Computed values

With DFT (r2SCAN), we obtain for amorphous HfO2 with a crystalline HfTaN2 metal gate, with 4.5 interfacial O atoms per nm² (remark: a learned potential made the glass) an electrode work function (WF) after interface cleavage of 5.982 eV.
Calculations on crystalline Hf3TaC4 on amorphous Al2O3 with 7 O/nm² between them with DFT (r2SCAN) (remark: a learned potential made the glass) yield an electrode work function (WF) after interface cleavage of 4.828 eV.
With DFT (r2SCAN), we obtain for amorphous ZrO2 with a Hf3Si metal gate (remark: a learned potential made the glass) an electrode work function (WF) after interface cleavage of 3.607 eV and a rigid work of separation of 3.847 J/m2.
With DFT (r2SCAN), we obtain for La3Co on amorphous HfO2 (remark: a learned potential made the glass) an electrode work function (WF) after interface cleavage of 2.674 eV.
With DFT (r2SCAN), we obtain for amorphous ZrO2 with a crystalline Mo3TiN4 metal gate, with 2 interfacial O atoms per nm² (remark: a learned potential made the glass) an electrode work function (WF) after interface cleavage of 4.821 eV and a rigid work of separation of 3.477 J/m2.
With DFT (r2SCAN), we obtain for amorphous HfO2 with a Pt3Os metal gate (remark: a learned potential made the glass) an electrode work function (WF) after interface cleavage of 5.266 eV and a rigid work of separation of 1.352 J/m2.
With DFT (r2SCAN), we obtain for Cu3Al on amorphous HfO2 (remark: a learned potential made the glass) an electrode work function (WF) after interface cleavage of 4.304 eV and a rigid work of separation of 1.531 J/m2.
With DFT (r2SCAN), we obtain for amorphous ZrO2 with a Cd3Co metal gate (remark: a learned potential made the glass) an electrode work function (WF) after interface cleavage of 3.870 eV and a rigid work of separation of 0.581 J/m2.
With DFT (r2SCAN), we obtain for amorphous ZrO2 with a crystalline HfPb metal gate (remark: a learned potential made the glass) an electrode work function (WF) after interface cleavage of 3.773 eV and a rigid work of separation of 2.964 J/m2.
With DFT (r2SCAN), we obtain for crystalline Zr on amorphous HfO2 (remark: a learned potential made the glass) an electrode work function (WF) after interface cleavage of 3.756 eV and a rigid work of separation of 4.240 J/m2.
With DFT (r2SCAN), we obtain for amorphous Al2O3 with a crystalline TiWN2 metal gate, with 4.5 interfacial O atoms per nm² (remark: a learned potential made the glass) an electrode work function (WF) after interface cleavage of 5.836 eV.
Calculations on amorphous HfO2 with a Ta3Ag metal gate with DFT (r2SCAN) (remark: a learned potential made the glass) yield an electrode work function (WF) after interface cleavage of 3.914 eV and a rigid work of separation of 1.834 J/m2.
With DFT (r2SCAN), we obtain for amorphous HfO2 with a Pt3Cu metal gate (remark: a learned potential made the glass) an electrode work function (WF) after interface cleavage of 4.978 eV and a rigid work of separation of 1.698 J/m2.
With DFT (r2SCAN), we obtain for amorphous ZrO2 with a largely disordered NiPb metal gate (remark: a learned potential made the glass) an electrode work function (WF) after interface cleavage of 3.974 eV and a rigid work of separation of 0.510 J/m2.
Calculations on amorphous ZrO2 with a crystalline RuZn metal gate, with 2 interfacial O atoms per nm² with DFT (r2SCAN) (remark: a learned potential made the glass) yield an electrode work function (WF) after interface cleavage of 5.236 eV and a rigid work of separation of 1.670 J/m2.
With DFT (r2SCAN), we obtain for amorphous ZrO2 with an AlSb metal gate (remark: a learned potential made the glass) an electrode work function (WF) after interface cleavage of 4.225 eV and a rigid work of separation of 1.527 J/m2.
With DFT (r2SCAN), we obtain for amorphous HfO2 with a CaTa metal gate (remark: a learned potential made the glass) an electrode work function (WF) after interface cleavage of 2.887 eV and a rigid work of separation of 2.639 J/m2.
Calculations on amorphous Al2O3 with a largely disordered BeW metal gate, with 4.5 interfacial O atoms per nm² with DFT (r2SCAN) (remark: a learned potential made the glass) yield an electrode work function (WF) after interface cleavage of 4.739 eV.
With DFT (r2SCAN), we obtain for crystalline Ta3HfN4 on amorphous Al2O3 with 2 O/nm² between them (remark: a learned potential made the glass) an electrode work function (WF) after interface cleavage of 5.541 eV and a rigid work of separation of 1.591 J/m2.
With DFT (r2SCAN), we obtain for amorphous Al2O3 with a largely disordered RuSr metal gate, with 7 interfacial O atoms per nm² (remark: a learned potential made the glass) an electrode work function (WF) after interface cleavage of 2.728 eV.
With DFT (r2SCAN), we obtain for amorphous HfO2 with a crystalline ZrN metal gate, with 2 interfacial O atoms per nm² (remark: a learned potential made the glass) an electrode work function (WF) after interface cleavage of 4.636 eV and a rigid work of separation of 3.649 J/m2.
With DFT (r2SCAN), we obtain for amorphous HfO2 with a crystalline W3AlC4 metal gate, with 7 interfacial O atoms per nm² (remark: a learned potential made the glass) an electrode work function (WF) after interface cleavage of 5.067 eV.
Calculations on crystalline TaTiC2 on amorphous HfO2 with DFT (r2SCAN) (remark: a learned potential made the glass) yield an electrode work function (WF) after interface cleavage of 3.504 eV and a rigid work of separation of 1.788 J/m2.
Calculations on amorphous HfSiO4 with a crystalline Mo3Ta metal gate, with 2 interfacial O atoms per nm² with DFT (r2SCAN) (remark: a learned potential made the glass) yield an electrode work function (WF) after interface cleavage of 4.710 eV and a rigid work of separation of 2.075 J/m2.
With DFT (r2SCAN), we obtain for crystalline Pt3Ti on amorphous HfO2 (remark: a learned potential made the glass) an electrode work function (WF) after interface cleavage of 4.373 eV and a rigid work of separation of 3.269 J/m2.
With DFT (r2SCAN), we obtain for amorphous Al2O3 with a largely disordered La3Hf metal gate, with 4.5 interfacial O atoms per nm² (remark: a learned potential made the glass) an electrode work function (WF) after interface cleavage of 2.855 eV.
Calculations on amorphous ZrO2 with a crystalline Zr3TaN4 metal gate, with 4.5 interfacial O atoms per nm² with DFT (r2SCAN) (remark: a learned potential made the glass) yield an electrode work function (WF) after interface cleavage of 5.613 eV.
With DFT (r2SCAN), we obtain for amorphous ZrO2 with a TiZr metal gate (remark: a learned potential made the glass) an electrode work function (WF) after interface cleavage of 3.469 eV and a rigid work of separation of 4.508 J/m2.
Calculations on amorphous ZrO2 with a crystalline MoZrN2 metal gate, with 2 interfacial O atoms per nm² with DFT (r2SCAN) (remark: a learned potential made the glass) yield an electrode work function (WF) after interface cleavage of 4.887 eV and a rigid work of separation of 4.370 J/m2.
With DFT (r2SCAN), we obtain for amorphous HfO2 with a CaPd metal gate (remark: a learned potential made the glass) an electrode work function (WF) after interface cleavage of 2.687 eV and a rigid work of separation of 2.476 J/m2.
With DFT (r2SCAN), we obtain for amorphous ZrO2 with a La3Pd metal gate (remark: a learned potential made the glass) an electrode work function (WF) after interface cleavage of 2.790 eV.
Calculations on amorphous Al2O3 with a crystalline Ni3Al metal gate, with 4.5 interfacial O atoms per nm² with DFT (r2SCAN) (remark: a learned potential made the glass) yield an electrode work function (WF) after interface cleavage of 5.472 eV and a rigid work of separation of 2.670 J/m2.